DFT results

Within DFT (PBEsol), the (010) face of IrCo5 (Cm) (t_film = 3.8 Å) is found to have a mean NN distance of 2.354 Å, a film thickness (nucleus to nucleus) of 2.614 Å and a shortest interatomic distance of 2.306 Å.
The (11-20) face of Cs3GaF6 (R-3) (t_film = 13.4 Å) was studied in hybrid DFT (HSE06), where its mean NN distance equals 2.212 Å, its film thickness (nucleus to nucleus) equals 12.21 Å and its shortest interatomic distance equals 1.861 Å.
The (010) face of MgY2Te4 (C2/m) (t_film = 10.6 Å) was studied in hybrid DFT (HSE06), where its mean NN distance equals 2.898 Å, its film thickness (nucleus to nucleus) equals 9.498 Å and its shortest interatomic distance equals 2.775 Å.
Within DFT (r2SCAN), the (010) face of Y2NiGe6 (Amm2) (t_film = 7.9 Å) is found to have a mean NN distance of 2.524 Å, a film thickness (nucleus to nucleus) of 6.888 Å and a shortest interatomic distance of 2.279 Å.